| formula | symmetry | method | L* | redness (a*) | yellowness (b*) | CIELAB chroma C* |
|---|---|---|---|---|---|---|
| Ca-La-Cu-Al compound Ca2LaCu2Al7 | R-3m | DFT-r2SCAN | 82 | -1 | 3 | 3 |
| platinum tin antimonide Pt2SnSb | P-6m2 | DFT-r2SCAN | 82 | -3 | 1 | 3 |
| La-Ag-In compound LaAg2In3 | Immm | DFT-r2SCAN | 84 | 1 | 5 | 5 |
| La4S2Br3 | P-3m1 | r2SCAN+rVV10 | 67 | 21 | 23 | 31 |
| Hf-Zr-Ga compound HfZrGa6 | P4/mmm | DFT-r2SCAN | 80 | 5 | -3 | 5 |
| Rh2IrPd | R-3m | DFT-r2SCAN | 92 | -1 | 4 | 4 |
| Sc-Zr-Rh compound ScZr2Rh | I4/mmm | DFT-r2SCAN | 79 | 0.00 | 5 | 5 |
| PtCuZnAl | F-43m | DFT-r2SCAN | 83 | 19 | 30 | 36 |